β-N4Si3, substitutional As on the Si site by r2SCAN with HSE06 band edges (remark: an unsure finite-size correction; the host's gap may be too narrow; this method missed its lab check) => trap level Et − Ev (3-/-) 4.95 eV, trap depth Ec − Et (3-/-) 0.81 eV